First-principles data

| Crystal | Space group | Method | Result |
|---|---|---|---|
| Pt4Sn | P4/m | DFT-PBEsol | volumetric mass density 18.82 g cm⁻³; energy relative to the most stable decomposition products 33 meV atom⁻¹; electronic DOS g(E_F) 0.96 per eV per atom |
| Ru2GaAs | P2_1 | DFT (r2SCAN) | volumetric mass density 9.97 g cm⁻³; energy relative to the most stable decomposition products 64 meV atom⁻¹; atomization energy per atom 4.85 eV/atom; electronic DOS g(E_F) 0.17 per eV per atom |
| LaYCuPO2 | P6_3mc | DFT (r2SCAN) | volumetric mass density 5.92 g cm⁻³; energy relative to the most stable decomposition products 21 meV atom⁻¹; atomization energy per atom 6.07 eV/atom |
| HfNiAl | Pnma | DFT (r2SCAN) | volumetric mass density 9.43 g cm⁻³; atomization energy per atom 5.49 eV/atom; electronic DOS g(E_F) 0.577 per eV per atom |